First-principles data

Crystal & Space group & Case & Method & Energy of substitution [eV] \\
\hline
C15 TiCo2 & Fd-3m & Mg substituting for Ti, 1 in 8 & SOGGA11 & 0.82 \\